DFT results

r2SCAN gives Sc₂CrGa₃ intermetallic [P6₃/mmc, #194] a formation energy of -0.53 eV per atom.